With DD-PBE0 on HSE06 geometries, we obtain for Ir_Ga in wurtzite gallium mononitride (P6_3mc) (charge +1, spin 1/2, about Cs symmetry, nucleus: Ga with 4 N at 1.93 to 1.99 Å, 3.13 Å from the atom with the most spin, mean of 2 alike) a ⁶⁹Ga quadrupole coupling constant of 14.6 MHz and a Voronoi spin population of the atom of 0.000 electrons.